Simulation summary

When one triplet O2 molecule in Al$_2$O$_3$ (amorphous) is calculated with transition-state theory on r2SCAN+rVV10 (remark: not checked against measurements; a learned potential made the glass; the search can miss sites where the gas takes an electron or reacts; for the intact gas, which may also react with the glass; uncertain by an order of magnitude or more; a real film may be far more permeable; in some cells the gas reacts beyond the saddle, or the gas is partly an ion, which semilocal DFT favours, or some of the gas's spin passes to the glass, or a lower path may be missing, or what the saddle joins is unconfirmed, or the barrier is only a lower bound for its path, or the top is approximate, as no saddle converged, or the gas only turns or shifts at the saddle), the log10 of the permeability in mol/(m s Pa) (dilute gas, 25 °C, median over 5 cells) is -90.8, the log10 of the permeability in mol/(m s Pa) (dilute gas, 200 °C, median over 5 cells) is -63.1 and the log10 of the permeability in mol/(m s Pa) (dilute gas, 400 °C, median over 5 cells) is -49.0.
When titanium-site vanadium in tetragonal BaTiO$_3$ [P4mm] is calculated with DD-RSH-CAM (remark: the perfect host is probably unstable at 0 K), the distance from the V atom to its nearest neighbour, O (charge -3) is 2.01 Å and the displacement of the V atom from the lattice site (charge -3) is 0.10 Å.
When antipolar orthorhombic (Pbca) Hf$_{0.75}$Zr$_{0.25}$O$_2$ doped with 12.5 cat.% Y, charge-compensated by oxygen vacancies on 3.12% of the O sites (fully relaxed Hf$_{21}$Zr$_7$Y$_4$O$_{62}$ supercell, one special quasi-random structure) is calculated with PBEsol (remark: not checked against measurements), the energy relative to the polar Pca21 phase is -1.3 meV per formula unit.
We ran r2SCAN+rVV10 on r2SCAN geometries on interstitial Sr in amorphous HfO$_2$ (total charge +2, E$_F$ halfway between the band edges, sample mean over cells with the metal at each cell's lowest-energy site) (remark: not checked against measurements; a learned potential made the glass; the glass settled further in some cells) and found that its solution energy (against bulk Sr) is -3.82 eV and its solution energy (against a free Sr atom) is -5.80 eV.
When tin segregated at the Mo(110)∥N-terminated wz-AlN(000$\bar{1}$) coincidence interface (area per solute 0.84 nm², supercell with 6:5 surface cells, rotation angle 19.5°, in-plane strains in AlN of 1.4% and -0.6%) is calculated with PBEsol (remark: not checked against measurements; an idealized interface, with no sites tried inside the AlN), the segregation energy from a substitutional site in bulk Mo (negative if bound) (most stable site) is -0.18 eV.
When a defect pair of antisite gallium on the arsenic sublattice and antisite gallium on the arsenic sublattice in cubic GaAs (charge -1, spin 1/2, about C1 symmetry, nucleus: As with 4 Ga at 2.45 to 2.49 Å, 4.14 Å from the atom with the most spin) is calculated with r2SCAN on HSE06 geometries (remark: sensitive to the k-mesh; the sign means little, as η is near 1), the quadrupole coupling eQVzz/h of ⁷⁵As is -17.3 MHz.
We ran B3LYP-D4/C-PCM on the wet-etch step in which HF and H$_3$O⁺ in water jointly break the Al-O bond of the Al$_2$O$_3$ cluster model Al(OH)F(H$_2$O)-OAl(OH)$_2$(H$_2$O) (3 more waters included explicitly, 1 mol dm⁻³ etchant with its components already associated, metal first takes up the new ligand) (remark: this method missed its lab check; the metal has fewer neighbors than in many solids, so may react far more easily than its film; the metal may hold too few waters; ωB97M-V's barriers on metals are below measured ones; forms with a further bridge, which can be much lower, were left out) and found that its Gibbs energy rise at 25 °C (between the two points that set ωB97M-V's barrier) is 20.7 kJ/mol.
We ran r2SCAN molecular dynamics on a recoil event initiated on the sulfur sublattice of WS$_2$ (2H phase, W coordination 3, 150 atoms, 0 K, r2SCAN+rVV10 a and c, Miller-Bravais recoil direction [-1 0.04 0.96 0.42], 4° from the nearest bond, impact parameter 0.2 Å relative to the W atom 2.4 Å ahead, one trajectory, recoil energy 17.2 eV) and found that its potential energy over the perfect crystal's (at 445.55 fs) is 11.40 eV, its potential energy over the perfect crystal's (at 663.19 fs) is 10.19 eV and its potential energy over the perfect crystal's (at 992.3 fs) is 9.09 eV.
When a defect pair of silicon-site zirconium and a native oxygen interstitial in alpha-quartz SiO$_2$ [P3$_2$21] (μ$_{tot}$(q = +1) = 1 μB, μ$_{tot}$(q = 0) = 0 μB) is calculated with r2SCAN (remark: it has rearranged away from the named sites; this method missed its lab check), the transition level above valence band (+1/0) is 0.73 eV and the transition level below conduction band (+1/0) is 5.87 eV.
We ran r2SCAN+rVV10 on the ligand transfer O* + TiF4 → O-TiF3* + F*, which hands F to a top Sn atom (originally bonded to 5 O) on pristine rutile SnO$_2$(110) (1.29 nm² surface cell) (remark: sensitive to the slab's thickness; the saddle may be that of another motion) and found that its zero-point correction to the activation barrier (from the adsorbed state) is -0.01 eV and its zero-point correction to the transition-state energy (relative to the separated reactants) is 0.03 eV.
When the removal of one surface atom as H2O(g) on initially bare monoclinic HfO$_2$ ($\bar{1}$11) surface at a HBr coverage of 10.7 nm⁻² (1.31 nm² surface cell) is calculated with RPBE//r2SCAN+rVV10 (remark: not checked against measurements; a rebuilt layer, which a real surface needn't reach; an upper bound), the removal energy (at the easiest site found, with any ligands taken from the surface) is 0.74 eV.
When a Zn atom (bonded to 4 O; 2.38 Å from the defect) at interstitial H (charge -1; as a hydroxyl; nearest metals Zn at 2.2 Å, Zn at 2.3 Å, Zn at 2.4 Å, Zn at 2.5 Å and Zn at 2.8 Å) in amorphous GaZnO_x (Ga/Zn = 1/1) is calculated with HSE06 on r2SCAN geometries (remark: such values missed their lab check; a learned potential made the glass; metals trap two of the electrons; includes a lasting rearrangement of the glass), the quadrupole coupling C_Q of ⁶⁷Zn is -10.9 MHz.
We ran r2SCAN+rVV10 on a shorted capacitor of tetragonal (P4mm) PbZr0.5Ti0.5O3 (001) between Ni-ended NiAl(001) electrodes (17 cation planes thick, ending in (Zr,Ti)O2, ordered alloy, CsCl-type NiAl strained to fit the film, abrupt single-domain model, planes counted from the interface that the polarization points away from) (remark: not checked against measurements) and found that its density of states at the Fermi level in cation plane 13 is 0.00048 per eV per cation, its density of states at the Fermi level in cation plane 14 is 0.0012 per eV per cation, its density of states at the Fermi level in cation plane 15 is 0.043 per eV per cation, its density of states at the Fermi level in cation plane 16 is 0.018 per eV per cation and its density of states at the Fermi level in cation plane 17 is 0.34 per eV per cation.
We ran LAK on r2SCAN geometries on an O atom (bonded to 2 Ga and 2 Zn at 1.93 to 2.15 Å) in non-crystalline In–Ga–Zn oxide with [In]:[Ga]:[Zn] = 1:4:1 (melt-quench model no. 5, without defects) (remark: such values missed their lab check; a learned potential made the glass) and found that its quadrupole coupling C_Q of ¹⁷O is -2.00 MHz.
We ran RPBE on an ordered alloy with Si on 1 of 8 In sites in InP [F-43m] (neutral In7SiP8 cell of symmetry F-43m, in tension along [111], other stresses relaxed) and found that its true tensile stress (at 15% tensile strain) is 8.64 GPa, its true tensile stress (at 16.2% tensile strain) is 8.69 GPa, its true tensile stress (at 17.5% tensile strain) is 8.64 GPa and its true tensile stress (at 20% tensile strain) is 1.76 GPa.
We ran ωB97X-D3(BJ) on the gas-phase oxidative addition Ru(dmbd)(CO)2 + GeH4 → RuH(GeH3)(dmbd)(CO)2 (dmbd: 2,3-dimethylbutadiene) (remark: the bond is only partly broken in the product) and found that its reaction entropy at 298 K and 1 bar is -164.5 J/(mol K) and its zero-point contribution to the reaction enthalpy is 9.3 kJ/mol.